Q: What does r2SCAN+rVV10//rev-vdW-DF2 give for the dissociation of adsorbed CH3C(O)CC(CH3)O into adsorbed CH3CCC(CH3)O and adsorbed O on the Ru/Si-terminated (110) surface of CsCl-type RuSi (remark: not checked against measurements)?
A: The reaction energy (each species adsorbed separately) is -0.16 eV.

Task: estimate the ωB97X-D3(BJ) result for the MoOF4 + SiH4 → Mo(SiH3)(OH)F4 addition transition state in the gas phase (singlet pathway).
Answer: H-Si distance (breaking bond) 1.92 Å, H-Si Mayer bond order (breaking bond) 0.26, Mo-Si distance (forming bond) 2.72 Å, Mo-Si Mayer bond order (forming bond) 0.73, H-O distance (forming bond) 1.22 Å and H-O Mayer bond order (forming bond) 0.44